First-principles data

Ti4CrMnInSb in Pmm2 by r2SCAN => magnetic moment 0.10 Bohr magnetons per atom
GaTa$_3$N$_6$ in #11 by r2SCAN => magnetic moment 0.00 Bohr magnetons per atom
Cu5ScO4 in P-3m1 by r2SCAN => magnetic moment 0.00 Bohr magnetons per atom
Ag$_4$MnO$_3$S in #1 by r2SCAN+rVV10 => magnetic moment 0.00 Bohr magnetons per atom
MgCdZnO$_3$ in #169 by r2SCAN => magnetic moment 0.00 Bohr magnetons per atom
PtVSbS6 in P2/m by r2SCAN+rVV10 => magnetic moment 0.00 Bohr magnetons per atom
Cr$_7$Ge in #139 by r2SCAN => magnetic moment 0.25 Bohr magnetons per atom
CaLaCo$_2$Ru$_2$ in #44 by PBEsol => magnetic moment 0.00 Bohr magnetons per atom